Computed values

Calculations on substitutional Bi on the Cl site in freestanding BiOCl monolayer with hybrid DFT (HSE06) (remark: such sites, shapes and spins missed their lab check) yield an overall spin moment when the charge is +2 of 0.0 μ_B, an overall spin moment when the charge is 0 of 2 μ_B, an overall spin moment when the charge is -1 of 1 μ_B and an overall spin moment when the charge is -2 of 0.0 μ_B.
Calculations on an O vacancy with added H near the interface of orthorhombic Hf0.5Zr0.5O2(100) on amorphous SiO2 (0.7 Å into the orthorhombic Hf0.5Zr0.5O2 from interface 1) with hybrid DFT (HSE06) (remark: one site in one model) yield a net spin magnetic moment in charge state +1 of 0.00 μ_B, a d(H–Zr), shortest bond of the H atom, q = +1 of 2.003 Å and a net atomic charge on the H atom from IAO population analysis, charge state +1 of -0.33 e.
Calculations on substitutional Se on the W site of freestanding single-layer Janus WSSe (2H phase) with hybrid DFT (HSE06) (remark: may be a broken-symmetry spin state; such sites, shapes and spins missed their lab check) yield an overall spin moment when the charge is 0 of 0.0 μ_B.
Calculations on an O vacancy with added N near the interface of amorphous Al2O3 on bixbyite In2O3(001) (5.2 Å into the amorphous Al2O3 from interface 1) with hybrid DFT (HSE06) (remark: one site in one model) yield a net spin magnetic moment in charge state +3 of 2 μ_B, a d(N–O), shortest bond of the N atom, q = +3 of 1.248 Å, a net atomic charge on the N atom from IAO population analysis, charge state +3 of -0.03 e and a highest Hirshfeld atomic spin density, on N, q = +3 of 1.23 μ_B.
Calculations on V_O near an interface of HfO2/SiO2/Si(110) (2.9 Å into the amorphous HfO2 from interface 2, the first interface of SiO2 with HfO2, at a site bonded to 4 Hf) with hybrid DFT (HSE06) (remark: one site in one model) yield a net spin magnetic moment in charge state +1 of 1 μ_B, a smallest Hf-Hf interatomic distance across the vacant site (charge state +1) of 3.54 Å and a highest Hirshfeld atomic spin density, on Hf, q = +1 of 0.31 μ_B.
Calculations on defect complex V_O + 2 Cl near the heterointerface of an amorphous Al2O3 film on amorphous InGaZnO4 (0.6 Å into the amorphous Al2O3 from interface 1) with hybrid DFT (HSE06) (remark: one site in one model) yield a net spin magnetic moment in charge state +2 of 0.00 μ_B.
With hybrid DFT (HSE06), we obtain for an interface-adjacent As vacancy in the Al2O3/In0.5Ga0.5As(001) heterostructure with a cation-terminated In0.5Ga0.5As surface (4.8 Å into the In0.5Ga0.5As from interface 2, the lower cation-terminated (001) face of In0.5Ga0.5As against Al2O3, at a site bonded to 2 Ga + 2 In) (remark: one site in one model) a net spin magnetic moment in charge state -1 of 0.00 μ_B and a minimum Ga-In distance across the vacancy (q = -1) of 2.89 Å.
Calculations on an N vacancy with added F near the interface of Al2O3 on GaN(0001) (1.5 Å into the GaN from interface 1, the Ga face, (0001), of GaN against Al2O3) with hybrid DFT (HSE06) (remark: one site in one model) yield a net spin magnetic moment in charge state +1 of 1 μ_B, a d(F–Ga), shortest bond of the F atom, q = +1 of 1.97 Å, a net atomic charge on the F atom from IAO population analysis, charge state +1 of -0.43 e and a highest Hirshfeld atomic spin density, on Ga, q = +1 of 0.27 μ_B.
With hybrid DFT (HSE06), we obtain for V_O near the GeO2/Ge(001) interface (2.5 Å into the amorphous GeO2 from interface 2, at a site bonded to 2 Ge) (remark: one site in one model) a net spin magnetic moment in charge state -1 of 1 μ_B, a smallest Ge-Ge interatomic distance across the vacant site (charge state -1) of 2.95 Å and a highest Hirshfeld atomic spin density, on Ge, q = -1 of 0.31 μ_B.
Calculations on a Si dangling bond (backed by two Si and one O) with added H near the interface of SiO2 on Si(001) (model 3) (0.8 Å into the Si from interface 2) with hybrid DFT (HSE06) (remark: one site in one model) yield a net spin magnetic moment in charge state 0 of 0.00 μ_B.
With hybrid DFT (HSE06), we obtain for O vacancy near the amorphous HfO2/amorphous InGa3Zn2O8 interface (3.4 Å into the amorphous HfO2 from interface 1, at a site bonded to 4 Hf) (remark: one site in one model) a net spin magnetic moment in charge state +2 of 0.00 μ_B and a smallest Hf-Hf interatomic distance across the vacant site (charge state +2) of 3.61 Å.
Calculations on O vacancy with added F near the amorphous Al2O3/amorphous In3GaZn2O8 interface (2.2 Å into the amorphous Al2O3 from interface 1) with hybrid DFT (HSE06) (remark: one site in one model) yield a net spin magnetic moment in charge state +1 of 0.00 μ_B, a d(F–Al), shortest bond of the F atom, q = +1 of 1.748 Å and a net atomic charge on the F atom from IAO population analysis, charge state +1 of -0.51 e.
With hybrid DFT (HSE06), we obtain for an O vacancy with 2 N in place of 2 O beside it near the interface of amorphous HfO2 on amorphous In3GaZn2O8 (0.5 Å into the amorphous In3GaZn2O8 from interface 1) (remark: one site in one model; the defect moves or rebonds away from this site) a net spin magnetic moment in charge state +3 of 1 μ_B and a highest Hirshfeld atomic spin density, on N, q = +3 of 0.48 μ_B.
With hybrid DFT (HSE06), we obtain for H on Se's site in free-standing monolayer 1T-HfSe2 (remark: a carrier spreads over the cell; such sites, shapes and spins missed their lab check) an overall spin moment when the charge is 0 of 1 μ_B, a shortest H–Hf interatomic distance at charge 0 of 2.31 Å and a net atomic charge of H from Bader analysis, charge state 0 of -0.67 e.
Calculations on isolated tin adatom on an unsupported 2H-MoSe2 monolayer with hybrid DFT (HSE06) (remark: such sites, shapes and spins missed their lab check) yield an overall spin moment when the charge is +2 of 0.0 μ_B, a shortest Sn–Se interatomic distance at charge +2 of 2.73 Å, a perpendicular height of the Sn atom above the sheet's outermost atomic plane for q = +2 of 1.85 Å, a net atomic charge of Sn from Bader analysis, charge state +2 of 1.09 e, an overall spin moment when the charge is +1 of 1 μ_B and a shortest Sn–Se interatomic distance at charge +1 of 2.79 Å.
With hybrid DFT (HSE06), we obtain for an O vacancy near the interface of amorphous ZrO2 on amorphous Al2O3 (2.0 Å into the amorphous Al2O3 from interface 2, at a site bonded to 3 Al + 1 Zr) (remark: one site in one model) a net spin magnetic moment in charge state +2 of 0.00 μ_B and a minimum Al-Zr distance across the vacancy (q = +2) of 3.15 Å.
With hybrid DFT (HSE06), we obtain for isolated silicon adatom on an unsupported 2H-MoTe2 monolayer (remark: the same atoms are lower as another defect; the spin is unsure; may be a broken-symmetry spin state; such sites, shapes and spins missed their lab check) an overall spin moment when the charge is -2 of 0.0 μ_B.
Calculations on freestanding 1T-ZrSe2 monolayer with one Cl adatom with hybrid DFT (HSE06) (remark: such sites, shapes and spins missed their lab check) yield an overall spin moment when the charge is +1 of 0.0 μ_B, a shortest Cl–Zr interatomic distance at charge +1 of 2.64 Å, a net atomic charge of Cl from Bader analysis, charge state +1 of -0.65 e, an overall spin moment when the charge is -1 of 0.0 μ_B, a shortest Cl–Zr interatomic distance at charge -1 of 2.45 Å and a perpendicular height of the Cl atom above the sheet's outermost atomic plane for q = -1 of 1.74 Å.
With hybrid DFT (HSE06), we obtain for In on B's site in free-standing monolayer h-BN (remark: such sites, shapes and spins missed their lab check) an overall spin moment when the charge is 0 of 0.0 μ_B, a shortest In–N interatomic distance at charge 0 of 1.97 Å, a net atomic charge of In from Bader analysis, charge state 0 of 1.62 e, an overall spin moment when the charge is -1 of 1 μ_B, a shortest In–N interatomic distance at charge -1 of 2.09 Å and a net atomic charge of In from Bader analysis, charge state -1 of 1.11 e.
With hybrid DFT (HSE06), we obtain for O vacancy with added H near the amorphous Al2O3/amorphous InGa3Zn2O8 interface (0.3 Å into the amorphous InGa3Zn2O8 from interface 1) (remark: one site in one model; the passivant doesn't stay bonded at the defect; its depth differs with its charge) a net spin magnetic moment in charge state +3 of 0.00 μ_B, a d(H–O), shortest bond of the H atom, q = +3 of 0.978 Å and a net atomic charge on the H atom from IAO population analysis, charge state +3 of 0.37 e.
With hybrid DFT (HSE06), we obtain for interstitial H near the interfaces of the Hf0.5Zr0.5O2/SiO2 stack on Si(001) (4.8 Å into the amorphous Hf0.5Zr0.5O2 from interface 2, the first interface of SiO2 with Hf0.5Zr0.5O2, bonded to 1 O at charge +1, bonded to 1 Hf + 2 Zr at charge -1) (remark: one site in one model) a net spin magnetic moment in charge state -1 of 0.00 μ_B, a d(H–Zr), shortest bond of the H atom, q = -1 of 2.05 Å and a net atomic charge on the H atom from IAO population analysis, charge state -1 of -0.32 e.
With hybrid DFT (HSE06), we obtain for a defect complex of an O vacancy and 2 N substituted for 2 adjoining O in the vicinity of the a-SiO2–a-InGaZnO4 interface (structural model 2) (6.6 Å into the amorphous InGaZnO4 from interface 1) (remark: one site in one model; the defect moves or rebonds away from this site) a net spin magnetic moment in charge state +3 of 1 μ_B and a highest Hirshfeld atomic spin density, on N, q = +3 of 0.52 μ_B.
With hybrid DFT (HSE06), we obtain for a Si dangling bond (backed by three Si, a model of the Pb1 centre) with added O near the interface of Si4O5N2 on Si(001) (1.1 Å into the Si from interface 2) (remark: one site in one model; the passivant also bonds to other atoms) a net spin magnetic moment in charge state -1 of 0.00 μ_B, a d(O–Si), shortest bond of the O atom, q = -1 of 1.592 Å and a net atomic charge on the O atom from IAO population analysis, charge state -1 of -0.91 e.
With hybrid DFT (HSE06), we obtain for an O vacancy near the interface of amorphous Al2O3 on amorphous SiO2 (3.7 Å into the amorphous Al2O3 from interface 1, at a site bonded to 3 Al) (remark: one site in one model) a net spin magnetic moment in charge state +1 of 1 μ_B, a smallest Al-Al interatomic distance across the vacant site (charge state +1) of 3.13 Å and a highest Hirshfeld atomic spin density, on Al, q = +1 of 0.24 μ_B.
Calculations on the nitrogen dangling bond (two silicon neighbors) with added hydrogen close to the interface between Si3N4 and (001) silicon (0.7 Å into the Si from interface 1) with hybrid DFT (HSE06) (remark: one site in one model) yield a net spin magnetic moment in charge state 0 of 0.00 μ_B.
With hybrid DFT (HSE06), we obtain for a C dangling bond (backed by three Si) near the interface of SiO2 on 4H-SiC(1-100) (1.4 Å into the 4H-SiC from interface 2) (remark: one site in one model) a net spin magnetic moment in charge state +1 of 0.00 μ_B, a d(C–Si), shortest bond of the C atom, q = +1 of 1.867 Å and a net atomic charge on the C atom from IAO population analysis, charge state +1 of -0.58 e.
Calculations on a freestanding β-phase ZrNCl monolayer with one Cl atom replaced by N with hybrid DFT (HSE06) (remark: such sites, shapes and spins missed their lab check) yield an overall spin moment when the charge is +2 of 0.0 μ_B, an overall spin moment when the charge is +1 of 1 μ_B, an overall spin moment when the charge is 0 of 0.0 μ_B, an overall spin moment when the charge is -1 of 1 μ_B and an overall spin moment when the charge is -2 of 0.0 μ_B.
Calculations on a Si dangling bond (backed by two Si and one O) with P in place of the Si near the interface of HfO2 on Si(001) (0.6 Å into the Si from interface 2, the lower (001) face of Si against HfO2) with hybrid DFT (HSE06) (remark: one site in one model) yield a net spin magnetic moment in charge state 0 of 0.00 μ_B, a d(P–O), shortest bond of the P atom, q = 0 of 1.632 Å and a net atomic charge on the P atom from IAO population analysis, charge state 0 of 0.35 e.
With hybrid DFT (HSE06), we obtain for Co_Se in free-standing monolayer 2H-WSe2 (remark: such sites, shapes and spins missed their lab check) an overall spin moment when the charge is +1 of 2 μ_B, a shortest Co–W interatomic distance at charge +1 of 2.63 Å, a net atomic charge of Co from Bader analysis, charge state +1 of 0.26 e, a shortest Co–W interatomic distance at charge 0 of 2.54 Å, a net atomic charge of Co from Bader analysis, charge state 0 of 0.19 e and an overall spin moment when the charge is -1 of 2 μ_B.
Calculations on a missing N atom near the SiO2-on-Si3N4 interface (5.0 Å into the amorphous Si3N4 from interface 2, at a site bonded to 3 Si) with hybrid DFT (HSE06) (remark: one site in one model) yield a net spin magnetic moment in charge state 0 of 1 μ_B, a smallest Si-Si interatomic distance across the vacant site (charge state 0) of 2.45 Å and a highest Hirshfeld atomic spin density, on Si, q = 0 of 0.44 μ_B.
Calculations on O vacancy with added H near the amorphous HfO2/amorphous InGaZn4O7 interface (0.9 Å into the amorphous InGaZn4O7 from interface 2) with hybrid DFT (HSE06) (remark: one site in one model; the passivant doesn't stay bonded at the defect) yield a net spin magnetic moment in charge state +2 of 1 μ_B, a d(H–O), shortest bond of the H atom, q = +2 of 0.985 Å, a net atomic charge on the H atom from IAO population analysis, charge state +2 of 0.37 e and a highest Hirshfeld atomic spin density, on In, q = +2 of 0.36 μ_B.
Calculations on a vacancy of S in free-standing monolayer MoS2 (2H) under 2% biaxial compression with hybrid DFT (HSE06) (remark: such sites, shapes and spins missed their lab check) yield an overall spin moment when the charge is +1 of 1 μ_B, an overall spin moment when the charge is 0 of 0.0 μ_B and an overall spin moment when the charge is -1 of 1 μ_B.